Calculated properties

According to OFR2, indium tantalate in C2/m, no. 12 has a calculated band-gap energy of 3.49 eV. According to DSH, Ti₂HfLa₄O₁₂ in R3̄, no. 148 has a calculated band-gap energy of 6.00 eV. At the HSE06 level, the (010) surface plane of Cu₂SiS₂Se in Imm2, no. 44 (5.5 Å thick film) shows a calculated band-gap energy of 1.68 eV. According to r²SCAN, Sc₆Te₂Se in C2/m, no. 12 has a calculated band-gap energy of 0.00 eV.